Computed values

Task: estimate the r2SCAN with semicore states result for an O atom (bonded to 2 In and 3 Zn at 1.98 to 2.32 Å) in low-density a-InGaZnO₄ (ρ = 5.53 g/cm³) (defect-free, quenched sample 4) (remark: such values missed their lab check; a learned potential made the glass).
Answer: oxygen-17 quadrupolar coupling C_Q -1.54 MHz